Simulation summary

- ZrCuGa intermetallic (No. 62): LDA (remark: doubtful: it includes the strain energy of another functional's geometry) formation energy per atom -0.51 eV per atom
- CaNiSi2 (P63/mmc): rMS-RPBEl (remark: doubtful: it includes the strain energy of another functional's geometry) formation energy per atom -0.50 eV per atom
- Nb$_{3}$TeSe (No. 42): TM (remark: doubtful: it includes the strain energy of another functional's geometry) formation energy per atom -0.56 eV per atom
- Ba$_{2}$ZnSi$_{2}$O$_{7}$ (No. 15): r2SCAN+rVV10 formation energy per atom -3.05 eV per atom
- AgSbS2 (Pnma): PBEsol formation energy per atom -0.21 eV per atom [experiment: AgSbS2 (phase not stated): formation enthalpy -103 kJ/mol (298 K, EMF)]
- Ba2YOsO6 (Fm-3m): HSE06 (remark: not the ground state; doubtful: it includes the strain energy of another functional's geometry) formation energy per atom -2.59 eV per atom
- Rh$_{2}$Pd intermetallic (No. 139): PET-MAD-S 1.6 (machine-learned potential) formation energy per atom 0.03 eV per atom
- barium gallium germanide Ba$_{4}$GaGe$_{7}$ (No. 187): OFR2 (remark: doubtful: it includes the strain energy of another functional's geometry) formation energy per atom -0.54 eV per atom